{"formula": "Cr solute atom at the [1-10]-axis Σ3 symmetric tilt CSL boundary on the (111) plane of bcc Mo", "case": "1 solute atom per 0.69 nm²", "xc": "RPBE", "remark": "only its sign in r2SCAN was checked against measurements", "Rice-Wang embrittlement energy per solute atom, signed negative for embrittlers and positive for cohesion enhancers, solute at its lowest-energy site on either fracture surface [eV]": 0.52}
{"formula": "B atom at the Cu/Ta2N coincidence interface with Cu(111) parallel to Ta-terminated trigonal Ta2N(0001)", "case": "solute coverage 1 atom per 0.72 nm², 13:9 coincidence cell, 13.9° rotation, Ta2N strained -1.2% and -1.2%", "xc": "r²SCAN", "remark": "this method missed its lab check; an idealized interface, with no sites tried inside the Ta2N; the conductor would break within itself first", "Δ(2γ_int) per solute atom in the Rice-Wang model, solute on the Cu fracture surface (negative = embrittling) [eV]": 1.22, "segregation-induced change in ideal work of fracture per unit area, solute ending up on the Cu fracture surface [J/m2]": 0.27}